reaction CH4* → CH3* + H* on Al/Ni-terminated NiAl(110) precovered with 5.3 CH3 per nm², supercell area of 0.94 nm² / optB88-vdW//rev-vdW-DF2 (remark: the same calculation in rev-vdW-DF2 missed its lab check on clean surfaces' barriers) / activation barrier from the adsorbed reactant: 1.55 eV / reverse activation barrier from the separately adsorbed products: 0.88 eV / energy of the transition state relative to the gas-phase reactant: 1.33 eV / energy of the transition state less that on the clean surface, both relative to the gas: 0.01 eV
wurtzite aluminum nitride, N vacancy, +1 charge state, excluding phonon scattering by free carriers, isotropic average / HSE06 (partly with r2SCAN force constants) + T-matrix and Boltzmann transport (remark: the same calculation in r2SCAN missed its lab check on dopants that give free carriers; the defect's scattering is probably a little low; a lower structure may have been missed; this charge state may not be the stable one) / threshold defect concentration (lowering the lattice thermal conductivity at 300 K by 10%): 7.9e+18 cm⁻³ / threshold defect concentration (lowering the lattice thermal conductivity at 300 K by 50%): 1.3e+20 cm⁻³
a shorted capacitor of polar (Pca21) Hf0.5Zr0.5O2 (001) between Ti-ended TiN(111) electrodes, 8 cation planes thick, ordered alloy, rock-salt TiN strained to fit the film, abrupt single-domain model, polarization counted from cubic fluorite, with 1/2 O added for each outermost cation at its top interface, polarized toward the top interface / PBEsol on r2SCAN+rVV10 geometries (remark: not checked against measurements; the reference film became distorted at an interface) / shift of the top interface's electron barrier from the stoichiometric interface's: -0.05 eV
a-InGaZnO$_{4}$ at a low density of 5.24 g/cm³, Ga atom (bonded to 4 O; 2.02 Å from the defect) at an O vacancy (charge +2; the missing O was bonded to 2 Ga and 1 Zn; nearest metals Ga at 1.8 Å, Ga at 2.0 Å, Zn at 2.3 Å, Zn at 3.0 Å and Zn at 3.7 Å) / r2SCAN (remark: such values missed their lab check; a learned potential made the glass; includes a lasting rearrangement of the glass) / quadrupole coupling C_Q of ⁷¹Ga: 23.1 MHz / field-gradient asymmetry η: 0.77
Si$_{0.5}$Ge$_{0.5}$(100) (2×1) reconstruction with one H on each atom of the dimers, etch step (*Si)2(*SiH)GeH + H2O(g) → (*Si)(*SiH)GeH(OH) + *SiH (H2O breaking the Ge-Si back bond), site with one Ge atom initially bonded to one H (1.54 Å) and three Si (2.40, 2.41, 2.44 Å), 1.22 nm² surface cell / RPBE//r2SCAN+rVV10 (remark: r2SCAN+rVV10 missed its lab check on barriers; one random arrangement of the alloy) / activation barrier (from the adsorbed state): 1.79 eV / transition-state energy (relative to the separated reactants): 1.91 eV / reverse barrier: 0.92 eV / overall barrier (largest rise from any state to a later one): 1.91 eV
gas-phase reaction Se(OEt)2 → Se(OEt) + OEt / CCSD(T)//PBE0-D3(BJ) (remark: not checked against measurements) / bond dissociation enthalpy at 298 K: 245.7 kJ/mol
scandium (space group P6$_{3}$/mmc, #194), slip by 1/3[$\bar{1}$$\bar{1}$23] on the (11$\bar{2}$2) plane / LDA on r2SCAN geometries (remark: not checked against measurements) / unstable stacking fault energy (relaxed only along the normal): 862 mJ/m²
copper dialuminide (space group I4/mcm, #140), germanium substituting for aluminum (Ge$_{Al}$) / r2SCAN / Bader charge of Ge: -0.64 e / magnetic moment of Ge: 0.0 μB / relaxation volume: 1.4 Å³ / shortest Ge-Cu distance: 2.57 Å / shortest Ge-Al distance: 2.60 Å
additional ruthenium atom in an amorphous SiBCN matrix containing 8% hydrogen, charge state -1, E$_{F}$ at midgap, averaged over the lowest-energy site of each cell / DD-PBE0 on r2SCAN geometries (remark: not checked against measurements; the glass is a bond-switching model; the guest binds to a flaw of the glass in some cells; the glass settled further in some cells) / solution energy (against a free Ru atom): -3.83 eV
amorphous HfO$_{2}$ with 6.7×10¹⁴ OH/cm², tricarbonyl(trimethylenemethane)ruthenium adsorbed on a full inhibitor layer of ethanol (bound by EtOH + OH* → C2H5O* + H2O; 5.9 per nm²), less one molecule per cell,, 1.19 nm² surface unit cell, gas-phase pressure of 10 Pa / transition-state theory on optB88-vdW//r2SCAN+rVV10 (remark: not checked against measurements; one patch of a glass that a learned potential made; with estimated vibrations) / log10 of the equilibrium fractional coverage by the intact molecule, ignoring reactions (250 °C): -6.7
palladium silicide (space group P$\bar{6}$2m, #189), freestanding (10$\bar{1}$0) thin film (t = 1.12 nm), 14 atomic layers, Pd termination top and bottom, bulk-truncated d$_{12}$(Pd–Si) = 0.34 Å / r2SCAN / relaxed interlayer spacing (layers 1 and 2 from the top): 0.255 Å / relaxed interlayer spacing (layers 2 and 3 from the top): 0.197 Å / relaxed interlayer spacing (layers 3 and 4 from the top): 1.536 Å
sphalerite zinc telluride, phosphorus interstitial (P$_{i}$) / HSE06 (remark: a lower state may be missing; spin-orbit coupling matters here, and is left out; this method missed its lab check) / transition level above valence band (+1/-1): 0.98 eV / transition level below conduction band (+1/-1): 1.35 eV